DFT results

Crystal, Space group, Functional, Density ρ [g/cc], Energy relative to competing phases [meV atom⁻¹], Cohesive energy per atom [eV/atom], Density of states at the Fermi level [per eV per atom]
YIr3Sn2, No. 183, r2SCAN, 12.52, 82, 5.84, 0.25
YNi4Zn, No. 187, r2SCAN, 7.85, 23, 4.37, 0.81